Simulation summary

Within GGA-PBEsol, the C–N complex (C_Ge–N_Ge) in diamond-cubic Ge [Fd-3m] (at the measured lattice, charge -3, C1 symmetry, local vibrational mode: the 3rd highest of 5, mainly a stretch of Ge-N) is found to have a harmonic vibrational frequency (64-site supercell, single k-point) of 497 1/cm.

Within r2SCAN on r2SCAN+rVV10 geometries, a Mo atom (bonded to 2 O and 2 Cl, and to O of the surface) of intact adsorbed MoO2Cl2 on HfO2(001) (monoclinic, hydroxylated, bridging OH at 7.6 nm⁻²) (coverage = 0.95/nm2) is found to have an initial-state Bader charge of Mo (no core hole) of 2.58 e.

S substituting for P at the P core of a 30° Shockley partial in cubic gallium phosphide GaP [F-43m] (Burgers vector 1/6⟨112⟩, line along ⟨110⟩, glide plane (111), core structure: glide set, with its core atoms paired along the line, one defect per 15.4 Å of line) was studied in r²SCAN (remark: this method missed its lab check in Si; includes the potential of a charged line, which depends on the cell), where its defect–dislocation binding energy at EF = EV + 0.29 eV, positive for attraction equals -0.02 eV and its defect–dislocation binding energy at EF = EV + 1 eV, positive for attraction equals 1.33 eV.

A Sb substitutional on Ni (Sb_Ni) in cubic nickel silicide NiSi2 [Fm-3m] (rich limits from the elemental reference phases or the onset of spontaneous vacancy formation, neglecting secondary compound phases) was studied in r²SCAN (remark: not checked against measurements), where its solution energy of Sb under Ni-rich conditions, relative to bulk Sb equals 5.44 eV and its solution energy of Sb under Si-rich conditions, relative to bulk Sb equals 5.10 eV.

An O atom (bonded to 2 In and 2 Zn; 3.37 Å from the defect) at interstitial H (charge +1; as a hydroxyl; nearest metals Zn at 2.5 Å, In at 2.6 Å, Zn at 2.7 Å, Ga at 2.9 Å and Zn at 2.9 Å) in amorphous oxide with a metal composition of In:Ga:Zn = 2:1:1 was studied in LAK on r2SCAN geometries (remark: such values missed their lab check; a learned potential made the glass; includes a lasting rearrangement of the glass), where its ¹⁷O quadrupolar coupling constant C_Q equals -1.81 MHz.

Within r2SCAN molecular dynamics, one impact of a neutral 50 eV Ar atom on bare (0001) face of Ru (incident at 90° to the surface plane, undeflected path 0.77 and 1.30 Å from Ru atoms at the top and 2.0 Å below it, respectively, target temperature 0 K, depth increasing inward from the highest host atom) (remark: one trajectory, not a mean) is found to have a potential energy gain after 24.4 fs of 19.71 eV, a potential energy gain after 31.5 fs of 18.19 eV, a potential energy gain after 48.6 fs of 13.56 eV, a potential energy gain after 63.4 fs of 17.81 eV, a potential energy gain after 70.6 fs of 17.76 eV and a potential energy gain after 85 fs of 18.65 eV.

The Bi–Bi complex (Bi_Si–Bi_Si) in diamond cubic Si [Fd-3m] (net magnetization 1 μB (q = +1), 0 μB (q = 0)) was studied in HSE (remark: one charge is never the lowest (negative U); it has rearranged away from the named sites; the pair isn't bound at some charges), where its donor level (+/0) above Ev equals 0.81 eV and its donor level (+/0) below Ec equals 0.33 eV.

Within LAK on r2SCAN geometries, an O atom (bonded to 1 In and 2 Ga; 3.25 Å from the defect) at an O vacancy with one H 2.3 Å away (charge -1; as H on metal; the missing O was bonded to 2 In and 2 Zn; the metals nearest to the vacant site are Zn at 1.6 Å, In at 1.8 Å, Zn at 1.9 Å, In at 2.3 Å and Ga at 3.4 Å) in amorphous InGaZnO4 quenched at 270 K/ps (remark: such values missed their lab check; a learned potential made the glass; it may ionize in a larger cell; metals trap two of the electrons, and in HSE06 such forms are almost never as stable as charge +1) is found to have a ¹⁷O quadrupolar coupling constant C_Q of 4.36 MHz.

Within r2SCAN+rVV10, XeF2 adsorbed on hydroxylated wurtzite ZnO(0001) with 5.6 bridging OH per nm² (0.92 intact molecules per nm²) (remark: the slab has an unscreened polarization field; at best metastable, as a reacted form is lower in r2SCAN+rVV10) is found to have a Q_Bader(adsorbate), net of -0.04 e and a vacuum-level change caused by the adsorbate of 0.09 eV.

gaseous PtF(acac)⁺ (doublet, cation of: (acetylacetonato)fluoroplatinum) was studied in ωB97X-D3(BJ), where its Hirshfeld charge of the platinum atom equals 0.79 e, its Hirshfeld charge of the fluorine atom equals -0.21 e, its Hirshfeld charge on the 2,4-pentanedionato ligand equals 0.42 e, its integrated spin density on the Pt atom (Hirshfeld partitioning) equals 0.60, its integrated spin density on the F atom (Hirshfeld partitioning) equals 0.18 and its Hirshfeld spin population on the 2,4-pentanedionato ligand equals 0.22.

Within G0W0@ωB97X-D3(BJ)//ωB97X-D3(BJ), gaseous PH(NHMe)2 (name: bis(methylamino)phosphine) is found to have a negative of the energy of occupied level 7 relative to vacuum, counted from the highest, degenerate levels grouped of 14.7 eV, a negative of the energy of occupied level 8 relative to vacuum, counted from the highest, degenerate levels grouped of 15.1 eV, a negative of the energy of occupied level 9 relative to vacuum, counted from the highest, degenerate levels grouped of 15.4 eV, a negative of the energy of occupied level 10 relative to vacuum, counted from the highest, degenerate levels grouped of 16.1 eV, a negative of the energy of occupied level 11 relative to vacuum, counted from the highest, degenerate levels grouped of 16.5 eV and a negative of the energy of occupied level 12 relative to vacuum, counted from the highest, degenerate levels grouped of 19.6 eV.

Within HSE, the La–Si complex (La_Zr–Si_Hf) in hafnium zirconium oxide HfZrO4 [Pc] (polar orthorhombic phase, Hf and Zr in alternate (001) planes, charge 0, spin 1/2, about C1 symmetry, nucleus: Hf with 7 O at 2.09 to 2.32 Å, 3.44 Å from the atom with the most spin) (remark: a lower, rearranged state exists) is found to have an atomic spin population (Voronoi partitioning) of -0.003 electrons and a d-orbital spin population in the atom's PAW sphere of -0.003 electrons.

The Nb–vacancy complex (Nb_Zr–V_O) in monoclinic ZrO2 [P21/c] (q = -1, S = 1, 4-coordinate O site, mean O–Zr distance 2.21 Å, near-C1 symmetry) was studied in DD-PBE0 on HSE06 geometries, where its integrated spin density summed over all Nb sites equals 1.44 electrons, its integrated spin density summed over all O sites equals 0.40 electrons and its integrated spin density summed over all Zr sites equals 0.15 electrons.

cubic zirconium nitride ZrN [Fm-3m] (under uniaxial compression along [100], all other stress components relaxed) was studied in r²SCAN (remark: past the first instability in r2SCAN), where its E_strain at 23.5% compressive strain equals 2864.9 meV atom⁻¹, its E_strain at 24% compressive strain equals 3029.5 meV atom⁻¹, its E_strain at 24.7% compressive strain equals 3262.7 meV atom⁻¹ and its E_strain at 25% compressive strain equals 3363.4 meV atom⁻¹.

the reaction Ir(acac)(CO)2* → Ir(acac)(CO)* + CO* on Ir(111) precovered with 5.6 CO per nm² (1.61 nm² cell, acac: acetylacetonate) was studied in harmonic transition-state theory on optB88-vdW//rev-vdW-DF2 (remark: the same calculation in rev-vdW-DF2 missed its lab check on clean surfaces' barriers; may be too fast, as any rise to the separated fragments isn't counted), where its log10 of the forward rate constant in s⁻¹ at 200 °C equals 7.5, its log10 of the forward rate constant in s⁻¹ at 300 °C equals 8.6, its log10 of the forward rate constant in s⁻¹ at 400 °C equals 9.4 and its log10 of the reactive sticking probability at 300 °C, assuming no blocking by the layer equals 0.0.

Within harmonic transition-state theory on RPBE//rev-vdW-DF2, the reaction Rh(acac)(CO)2* → Rh(CO)2* + acac* on Rh(211) precovered with 1.7 acac per nm² (1.78 nm² cell, acac: acetylacetonate) (remark: may be too fast, as any rise to the separated fragments isn't counted) is found to have a log10 of the forward rate constant in s⁻¹ at 200 °C of -7.3, a log10 of the forward rate constant in s⁻¹ at 300 °C of -3.9 and a log10 of the forward rate constant in s⁻¹ at 400 °C of -1.6.

The band of the torsion of OH bonded to Si (one mode per cell) at the reacting site before the step O-Hf(OMe)3* → O-HfH(OMe)2* + H2C=O (earlier: Hf(OMe)4 monomer binds at O-H and loses OMe as MeOH) on Q³ α-cristobalite SiO2(101) surface (4.9 SiOH nm⁻²) (1.6 nm² surface cell) was studied in GGA-PBEsol (remark: not checked against measurements), where its infrared intensity per cell for polarization perpendicular to the surface equals 0.2 km/mol.

Within HSE06 ΔSCF on r2SCAN+rVV10 geometries, an Al atom (in AlBr2; bonded to 2 Br, and to 3 O of the surface) of the adsorbed product of the step O-H* + AlBr3 → O-AlBr2* + HBr on α-Al2O3 (0001) (hydroxylated, bridging OH: 15.3 nm⁻²) (coverage = 0.73/nm2) (remark: its lab check passed, but had no case like this; its calibration, in a metal, may not carry over; the product may have lower forms) is found to have an Al 2p3/2 BE (vs. E_vac of the adsorbate-free surface, one-point calibration to experiment) of 78.58 eV.

the reaction Zr(CH3O)* + H* → Zr* + CH3OH* on Al-terminated D023-ZrAl3(110) was studied in harmonic transition-state theory on RPBE//rev-vdW-DF2 (remark: the saddle is only one stage's, and another may be higher; DFT didn't follow the whole path), where its log10 of the forward rate constant in s⁻¹ at 200 °C, per site at unit coverages equals -12.8, its log10 of the forward rate constant in s⁻¹ at 300 °C, per site at unit coverages equals -8.4, its log10 of the forward rate constant in s⁻¹ at 400 °C, per site at unit coverages equals -5.4 and its log10 of the reverse reaction rate per site in s⁻¹ at unit coverages and 300 °C equals 9.7.

Sr5Ti4O13:Hf (Ruddlesden-Popper structure, 1 Hf in place of Ti per 2 f.u.) (stress-free, space group C2, the ideal Ruddlesden-Popper cell's axes a ≤ b, single domain at 0 K and fixed strain) was studied in DFT-LDA (remark: the same calculation in r2SCAN+rVV10 missed its lab check; functionals disagree on whether it's polar), where its effective dielectric constant along the b axis over a ±1 MV/cm field range equals 126, its induced dielectric polarization P_ind (E ∥ b, 1 MV/cm) equals 11.08 μC/cm² and its volumetric capacitive energy density at 1 MV cm⁻¹ along b equals 4.57 J/cm³.

Ta dissolved interstitially in low-k organosilicate glass (SiCOH) with two CH3 groups for every three Si (defect charge +2, EF at mid-gap, mean over cells (lowest-energy site in each)) was studied in DD-PBE0 on r2SCAN geometries (remark: not checked against measurements; the glass is a bond-switching model), where its solution energy with a gas-phase Ta atom as reference equals -3.10 eV.

Within r²SCAN, a Zn atom (neighbours O at 1.95, 2.01 and 2.02 Å; H at 1.68 Å; nearest metal Zn at 2.67 Å; 1.68 Å from the defect) at interstitial H (charge -1; as H on metal; nearest metals Zn at 1.7 Å, Zn at 1.9 Å, Zn at 2.5 Å, Zn at 2.8 Å and Zn at 3.1 Å) in amorphous oxide with a metal composition of In:Ga:Zn = 2:1:3 (remark: such values missed their lab check; a learned potential made the glass; usually not the lowest form at this charge; includes a lasting rearrangement of the glass) is found to have a ⁶⁷Zn quadrupole coupling constant (C_Q) of 17.2 MHz and a quadrupolar asymmetry of 0.54.

An O atom (bonded to 3 In; 3.52 Å from the defect) at interstitial H (charge -1; as H on metal; nearest metals In at 1.8 Å, Zn at 2.1 Å, Ga at 2.7 Å, Zn at 3.1 Å and Ga at 3.5 Å) in amorphous oxide with a metal composition of In:Ga:Zn = 3:2:1 was studied in HSE06 on r2SCAN geometries (remark: such values missed their lab check; a learned potential made the glass; usually not the lowest form at this charge), where its ¹⁷O quadrupolar coupling constant C_Q equals 6.50 MHz.

Within HSE, a Na substitutional on Ga (Na_Ga) in cubic gallium aluminum phosphide Ga3AlP4 [P-43m] (ordered alloy) is found to have an upper limit of the stable charge-state range of 0.00 e and a lower limit of the stable charge states of -2 e.

A surface O atom (bonded to H and 3 La, and to Zr of the adsorbate; donating an H bond to N; 0.1 Å below the adsorbate-free surface's top heavy atom) beside the adsorbed product of the step O-H* + Zr(NMe2)4 → O-Zr(NMe2)3* + HNMe2 on (0001) face of hexagonal-phase La2O3 after hydroxylation, with OH at an areal density of 10.0 nm⁻² (coverage = 0.83/nm2) was studied in r2SCAN on r2SCAN+rVV10 geometries (remark: one of several forms of this termination; the surface is metastable, as it has a lower form; the product may have lower forms; a little less sure, as it converged slowly), where its Bader charge on O in the core-hole state, including the charge of the hole equals -0.87 e.

Within transition-state theory with Eckart tunneling on PW6B95-D3(BJ)//ωB97X-D3(BJ), the gas-phase abstraction Ru(CH3)Cp(CO)2 + CH3 → Ru(CH2)Cp(CO)2 + CH4 (remark: not checked against measurements) is found to have a log10 k at 100 °C (high-pressure limit, k in cm³ molecule⁻¹ s⁻¹) of -17.4, a log10 k at 200 °C (high-pressure limit, k in cm³ molecule⁻¹ s⁻¹) of -16.7, a log10 k at 300 °C (high-pressure limit, k in cm³ molecule⁻¹ s⁻¹) of -16.1 and a log10 k at 400 °C (high-pressure limit, k in cm³ molecule⁻¹ s⁻¹) of -15.7.

An O atom (bonded to 2 Ga and 1 Zn; 3.33 Å from the defect) at interstitial H (charge +1; as a hydroxyl; nearest metals Zn at 2.5 Å, Ga at 2.7 Å, In at 2.8 Å, Zn at 3.0 Å and Zn at 3.1 Å) in amorphous oxide with a metal composition of In:Ga:Zn = 1:3:6 was studied in LAK on r2SCAN geometries (remark: such values missed their lab check; a learned potential made the glass), where its ¹⁷O quadrupolar coupling constant C_Q equals 4.42 MHz.

an As dangling bond (backed by two Ga) near the interface of Al2O3 on As-terminated GaAs(001) (0.7 Å into the GaAs from interface 1, the upper As-terminated (001) face of GaAs against Al2O3, total charge 0, reaction: among the atoms of As• + HCl, a step that breaks Cl-H and forms As-H and Al-Cl) was studied in RPBE (remark: one path at one site in one model; a more direct path may be much lower; not checked against measurements), where its forward activation energy equals 0.20 eV.

Within HSE, Li on Ga's site next to Zr on Ga's site in beta-Ga2O3 [C2/m] (charge +1, spin 1, on the Ga site with 4 O at a mean 1.84 Å and the Ga site with 6 O at a mean 2.00 Å, about C1 symmetry, nucleus: Li with 4 O at 1.82 to 1.95 Å, part of the defect, 1.95 Å from the atom with the most spin) is found to have a ⁷Li isotropic hyperfine coupling constant of -3.14 MHz, an anisotropic ⁷Li hyperfine constant b (A∥ = a + 2b) of -1.60 MHz, a quadrupole coupling constant χ(⁷Li) of 0.16 MHz, an atomic spin population (Voronoi partitioning) of -0.004 electrons, a s-orbital spin population in the atom's PAW sphere of -0.001 electrons and a PAW-sphere p spin population of the atom of -0.002 electrons.

One H2 molecule in a-Zr2Al2O7 (most favorable site in one cell, center to nearest glass atom 1.21 Å before insertion, shortest contact after insertion 2.09 Å for H–Al, no thermal motion) was studied in r2SCAN+rVV10 (remark: a learned potential made the glass; bonds of the glass change; for the intact gas, which may also react with the glass), where its molecular Bader charge equals -0.03 e, its molecular bond length equals 0.754 Å, its largest atomic displacement u_max (glass atoms only) equals 1.67 Å, its strain energy stored in the glass equals 0.39 eV and its ΔE_strain remaining in the host after gas removal equals 0.28 eV.

Within B3LYP-D4/C-PCM, the second intermediate in the aqueous oxidation of the Ge-Sn bond of GeF3-SnH3 (a cluster model of GeSn) by HO2⁻ (3 further explicit waters, etchant at 1 mol/L, multistep oxidation; at this point: adduct) is found to have a Ge–Sn_LG distance (LG: leaving group) of 2.639 Å.

Within RPBE, S diffusion along the coincidence interface of Ru(0001) with Si-terminated 3C-SiC(111) (matched at 4:3 surface cells, rotated by 30°, SiC strained by 1.4% and 1.4%) (remark: the same calculation in r2SCAN missed its lab check; an idealized interface) is found to have an energy change on segregation from the lowest-energy site in bulk Ru (negative if energetically favourable) of -1.27 eV.